We ran ωB97X-D3(BJ) on the gas-phase reaction Al(CH3CH(CH3)O)(CH3)2 + cyclo[CH2SiH2CH2SiH2] → Al(CH2SiH2CH2SiH2OCH(CH3)2)(CH3)2 (second reactant: a molecular model of a carbosilane ring of two Si; surface modeled: a low-k organosilicate) (remark: the new group bends back onto the metal, which a surface may not allow; the bond is only partly broken in the product) and found that its d(Al–O) of the broken bond in the product is 1.98 Å, its Mayer bond order between the formerly bonded Al and O atoms in the product is 0.40, its r_Al–C (new bond, product geometry) is 1.99 Å, its Mayer bond index for the Al-C bond formed in the product is 0.90, its r_Si–O (new bond, product geometry) is 1.70 Å and its Mayer bond index for the Si-O bond formed in the product is 0.86.
We ran ωB97X-D3(BJ) on the gas-phase reaction Al(CH3)3 + Si(OH)(NH2)3 → Al(OSi(NH2)3)(CH3)2 + CH4 (second reactant: a molecular model of a silanol on nitride; surface modeled: silicon nitride) (remark: the new group bends back onto the metal, which a surface may not allow) and found that its new Al–O bond length in the first product is 1.80 Å, its Mayer bond order of the new Al-O bond in the first product is 0.84 and its Hirshfeld charge q(Al) in the first product is 0.50 e.
When the third transition state for cleavage of the Al–O bond in the Al2O3 cluster model AlF2(H2O)-OAl(OH)2(H2O) by HF2⁻ in aqueous solution (3 further explicit waters, etchant at 1 mol/L, a path on which the metal first binds the new group; at this point: Al-O breaks) is calculated with B3LYP-D4/C-PCM, the r(Al–O_leaving) is 2.925 Å and the absolute value of the imaginary frequency is 66 1/cm.
When the reactant complex of the gas-phase reaction Al(CH3CH(CH3)O)(CH3)2 + SiF(OH)(OSiH3)2 → Al(OSiF(OSiH3)2)(CH3)2 + CH3CH(CH3)OH (singlet; second reactant: a molecular model of a silanol beside a fluoride; surface modeled: silica) is calculated with ωB97X-D3(BJ), the scissile Al–O bond distance is 1.76 Å, the Mayer bond order of the Al–O bond broken in the reaction is 0.90, the scissile H–O bond distance is 1.01 Å, the Mayer bond order of the H–O bond broken in the reaction is 0.81, the Al–O separation for the bond created by the reaction is 3.18 Å and the Mayer bond order for the aluminum–oxygen bond established in the course of the reaction is 0.04.
We ran B3LYP-D4/C-PCM on the reaction intermediate for cleavage of the Al–O bond in AlF2(H2O)-OAl(OH)2(H2O) (Al2O3 cluster model) by HCl in aqueous solution (3 further explicit waters, etchant at 1 mol/L, its parts already together, a path on which the metal first binds the new group; at this point: with the bond whole and a new group other than water on the metal) and found that its r(Al–O_leaving) is 1.928 Å, its internuclear separation R(Al–Cl) of the new bond is 2.392 Å and its angle between the newly bound group and the leaving group at the reaction center is 85 °.
When the product complex of the gas-phase reaction Al(CH3CH(CH3)O)(CH3)2 + B(OH)(OSiH3)2 → Al(OB(OSiH3)2)(CH3)2 + CH3CH(CH3)OH (singlet; second reactant: a molecular model of boron's hydroxyl; surface modeled: silica) is calculated with ωB97X-D3(BJ), the scissile Al–O bond distance is 1.95 Å, the Mayer bond order of the Al–O bond broken in the reaction is 0.52, the scissile H–O bond distance is 2.52 Å, the Mayer bond order of the H–O bond broken in the reaction is 0.00, the Al–O separation for the bond created by the reaction is 1.77 Å and the Mayer bond order for the aluminum–oxygen bond established in the course of the reaction is 0.89.
We ran B3LYP-D4/C-PCM on the first transition state in the aqueous cleavage of the Al-O bond of Al(OH)2(H2O)-OAl(OH)2(H2O) (a cluster model of Al2O3) by HO2⁻ (keeping its O-O bond) (3 further explicit waters, etchant at 1 mol/L, a path on which the metal first binds the new group; at this point: Al-O forms) and found that its r(Al–O_leaving) is 1.729 Å, its absolute value of the imaginary frequency is 73 1/cm, its forming Al–O bond distance is 2.485 Å and its angle between the incoming and leaving groups at the reaction center is 87 °.
We ran B3LYP-D4/C-PCM on the second intermediate in the aqueous cleavage of the Al-O bond of [Al(OH)3-OSi(OH)3]⁻ (a cluster model of a silicate of Al) by H3PO4 (3 further explicit waters, etchant at 1 mol/L, a path on which the metal first binds the new group; at this point: with the bond whole and a new group other than water on the metal) and found that its r(Al–O_leaving) is 2.043 Å.
We ran B3LYP-D4/C-PCM on the second intermediate in the aqueous cleavage of the Al-O bond of Al(OH)2(H2O)-OAl(OH)2(H2O) (a cluster model of Al2O3) by H2O2 (keeping its O-O bond) (3 further explicit waters, etchant at 1 mol/L, a path on which the metal first binds the new group; at this point: with the bond whole and a new group other than water on the metal) and found that its r(Al–O_leaving) is 1.897 Å.
We ran ωB97X-D3(BJ) on the transition state of the gas-phase reaction Al(CH3CH(CH3)O)(CH3)2 + cyclo[CH2SiH2CH2SiH2] → Al(CH2SiH2CH2SiH2OCH(CH3)2)(CH3)2 (singlet path; second reactant: a molecular model of a carbosilane ring of two Si; surface modeled: a low-k organosilicate) (remark: another of the model's groups binds in the highest saddle, which may lie too low) and found that its breaking aluminum–oxygen bond distance is 1.80 Å, its order of the breaking aluminum-oxygen bond from Mayer analysis is 0.67, its breaking silicon–carbon bond distance is 2.09 Å, its order of the breaking silicon-carbon bond from Mayer analysis is 0.71, its forming Al–C bond length is 2.16 Å and its Mayer's bond order for the nascent aluminum-carbon bond is 0.50.
We ran PBE0-D3(BJ) on gaseous Al(CH3O)I2 and found that its Al-L bond length (L = O donor atom, central Al) is 1.669 Å, its shortest Al-I coordination bond length, central Al to ligand I is 2.445 Å, its max. Al-I bond length in the coordination sphere of the central Al is 2.459 Å, its net atomic charge of the central Al (IAO analysis) is 0.84 e and its Bader partial charge on the central aluminum atom is 2.30 e.
We ran ωB97X-D3(BJ) on an intermediate of the gas-phase ligand exchange Al(CH3CH(CH3)O)(CH3)2 + AlCl3 → Al(CH3)2Cl + Al(CH3CH(CH3)O)Cl2 (singlet, with both the old and the new bonds) and found that its scissile Al–O bond distance is 1.86 Å, its Mayer bond order of the Al–O bond broken in the reaction is 0.61, its scissile Al–Cl bond distance is 2.23 Å, its Mayer bond order of the Al–Cl bond broken in the reaction is 0.77, its Al–Cl separation for the bond created by the reaction is 2.35 Å and its Mayer bond order for the aluminum–chlorine bond established in the course of the reaction is 0.54.
We ran B3LYP-D4/C-PCM on the first intermediate in the aqueous cleavage of the Al-O bond of Al(OH)2(H2O)-OSi(OH)3 (a cluster model of a silicate of Al) by HF2⁻ (3 further explicit waters, etchant at 1 mol/L, a path on which the metal first binds the new group; at this point: with the bond whole and a new group other than water on the metal) and found that its r(Al–O_leaving) is 1.720 Å, its internuclear separation R(Al–F) of the new bond is 1.705 Å and its angle between the newly bound group and the leaving group at the reaction center is 110 °.
When gaseous Al(acac)3 (acac: acetylacetonato) is calculated with PBE0-D3(BJ), the Al-O internuclear separation (center-ligand) is 1.882 Å, the central Al atomic charge from intrinsic atomic orbitals is 1.31 e and the q(Al) of the central atom from Bader analysis is 2.60 e.
When the second transition state in the aqueous cleavage of the Al-O bond of Al(OH)2(H2O)-OSi(OH)3 (a cluster model of a silicate of Al) by HF (3 further explicit waters, etchant at 1 mol/L, a path on which the metal first binds the new group; at this point: H transfer) is calculated with B3LYP-D4/C-PCM, the r(Al–O_leaving) is 1.903 Å and the absolute value of the imaginary frequency is 514 1/cm.
We ran ωB97X-D3(BJ) on gaseous Al(hfac)⁺ (doublet, cation of: (hexafluoroacetylacetonato)aluminium) and found that its centre-to-ligand Al–O distance is 1.774 Å and its angle between two Al–O bonds is 96 °.